SnAt2 (P6_3mc), 2D sheet, N = 3 layers by HSE06 -> ionisation energy 5.6 eV
Ag3Te(0001) surface (P6_3/mmc), d_slab = 4.7 Å by r2SCAN+SOC -> ionisation energy 4.2 eV
Cd3LiRbO4(010) surface (Cm), d_slab = 5.5 Å by PBEsol -> ionisation energy 4.6 eV
ordered Ge0.25Si0.75(001) surface (Pmmn), 5.5 Å thick hydrogen-passivated film by PBEsol -> ionisation energy 5.3 eV
ordered Rb0.5Li0.5Cl(100) surface (P4/nmm), d_slab = 11.8 Å by HSE12s (remark: doubtful: the k-points may have missed a band edge, or a crossing of bands) -> ionisation energy 7.5 eV
Ag2TeCl6 (R-3), 2D sheet, N = 2 layers by rev-vdW-DF2 -> ionisation energy 7.0 eV
BaTiO3 (barium titanium oxide) (P2_1/m), (001) face, d_slab = 12.6 Å by HISS -> ionisation energy 6.8 eV
HfP2O6F2 (P-3m1), 2D sheet, N = 3 layers by LDA -> ionisation energy 8.2 eV